DFT results

Compound, Symmetry, Case, Method, Remark, CBM effective mass [m₀]
sodium silver chloride NaAgCl2, "P4/mmm, tetragonal", "superlattice, 1/1 stacking", PBEsol, -, 0.29
CsSnP, P63mc, -, LAK, -, 0.18
BrLaTe, "Pnma, orthorhombic", -, PBE, -, 0.57
ordered Mg0.5Zn0.5SnSe2, "Pm, monoclinic", "superlattice, 2/2 stacking", PBEsol, -, 0.29
B1 CaSe, -, -, SCAN, -, 0.40
Cl6KTeTl, "R-3m, rhombohedral", "superlattice, 2/2 stacking", PBEsol, doubtful, 0.43
ordered NaSbS1.5Te0.5, "Cm, monoclinic", -, MS2, -, 0.24
CsLuSSe, "P2/m, monoclinic", "superlattice, 1/1 stacking", LAK, doubtful, 0.46
calcium strontium silicide CaSrSi, "Pnma, orthorhombic", -, PBE, doubtful, 0.35
indium aluminum nitride InAl2N3, "Imm2, orthorhombic", -, PBEsol, -, 0.22
ordered In0.25Ga0.25Al0.5P, "Pm, monoclinic", "superlattice, 1/1 stacking", PBE+D3, doubtful, 0.37
2H-Se2W, -, -, GFN1-xTB (tight binding), -, 0.56